Simulation summary

DFT (r2SCAN) gives N substituting for O (site 2 of 4) in Sr3Hf2TaO9 (space group P4/mmm) (1 in 18) a density of states within about 0.4 eV of the Fermi level of 0.109 states/eV per atom.
DFT (PBE) gives the point defect Mo_Ta in cubic Ta (space group Im-3m) (with 12.5% molybdenum) a density of states within about 0.4 eV of the Fermi level of 1.215 states/eV per atom.
DFT (LDA) gives Au3In (space group Fmmm) a density of states within about 0.4 eV of the Fermi level of 0.285 states/eV per atom.
r2SCAN+SOC predicts that mitrofanovite Pt₃Te₄ has a density of states within about 0.4 eV of the Fermi level of 0.334 states/eV per atom.
LDA (VWN) predicts that V5B2Pb (space group I4/mcm) has a density of states within about 0.4 eV of the Fermi level of 0.649 states/eV per atom.
DFT (PBE) predicts that monoclinic HfZr₅N₆ (space group C2/m) has a density of states within about 0.4 eV of the Fermi level of 0.331 states/eV per atom.
DFT (PBE) predicts that tetragonal Ta₅As₄ (space group I4/m) has a density of states within about 0.4 eV of the Fermi level of 0.354 states/eV per atom.
DFT (r2SCAN) gives the point defect V_Hf⁰ in C11b HfPd₂ (+2.4% biaxial strain in the (001) plane, 27-atom supercell) a density of states within about 0.4 eV of the Fermi level of 0.583 states/eV per atom.